With LDA, we obtain for AuBe5-type ZrNi5 (F-43m) a density of states N(E) averaged over approximately E_F ± 0.2 eV of 1.195 states/eV per atom, a spin polarization near E_F of -26.27 % and a maximum local spin moment of 0.280 μ_B.

With vdW-DF-cx, we obtain for ZrPtSi2 (Pmn21) a density of states N(E) averaged over approximately E_F ± 0.2 eV of 0.273 states/eV per atom.

With GGA-PBE, we obtain for InAl (R-3m) (at 8 GPa) a density of states N(E) averaged over approximately E_F ± 0.2 eV of 0.400 states/eV per atom and an average Fermi velocity of 14.29 10⁵ m/s.

With GGA-PBE, we obtain for Pt3In3Sn2 (Pmm2) (+1% biaxial strain in the (100) plane) (remark: doubtful) a density of states N(E) averaged over approximately E_F ± 0.2 eV of 0.407 states/eV per atom.

With r2SCAN+SOC, we obtain for ordered Sn0.7Si0.3 (Imm2, #44) (ε_biax = +1% in the (001) plane) a density of states N(E) averaged over approximately E_F ± 0.2 eV of 0.483 states/eV per atom.

With MS2, we obtain for In2GaP2Bi (P3m1, #156) (ε_biax = -0.5% in the (0001) plane) a density of states N(E) averaged over approximately E_F ± 0.2 eV of 0.029 states/eV per atom.

With PW91, we obtain for CaCuP (P63/mmc, #194) (cell parameters taken from SrCuP) a density of states N(E) averaged over approximately E_F ± 0.2 eV of 0.157 states/eV per atom.

With r²SCAN, we obtain for GaAlNSb (P3m1, #156) a density of states N(E) averaged over approximately E_F ± 0.2 eV of 0.313 states/eV per atom.

Calculations on CoNiO2 (R-3m) (+2.4% biaxial strain in the (11-20) plane, other dimensions held) with GGA-PBE yield a density of states N(E) averaged over approximately E_F ± 0.2 eV of 0.693 states/eV per atom, an average Fermi velocity of 1.191 10⁵ m/s, a spin polarization near E_F of -99.85 %, a maximum local spin moment of 2.403 μ_B and an average in-plane stress (σ_xx + σ_yy)/2 (tensile > 0) of 9.500 GPa.

Calculations on FeNbS4 (P-6m2, #187) (spin-polarized, FM) with PBE+D3(BJ) yield a density of states N(E) averaged over approximately E_F ± 0.2 eV of 0.655 states/eV per atom, a spin polarization near E_F of -14.15 % and a maximum local spin moment of 1.565 μ_B.

With r²SCAN, we obtain for Ni3In2Sb2 (C2/m, #12) (ε_biax = -1.5% in the (001) plane) a density of states N(E) averaged over approximately E_F ± 0.2 eV of 0.403 states/eV per atom, an elastic strain energy of 4.163 meV per atom and an average in-plane stress (σ_xx + σ_yy)/2 (tensile > 0) of -2.374 GPa.

Calculations on AuNi3Ag2Sn2 (Pmm2, #25) with r²SCAN yield a density of states N(E) averaged over approximately E_F ± 0.2 eV of 0.513 states/eV per atom.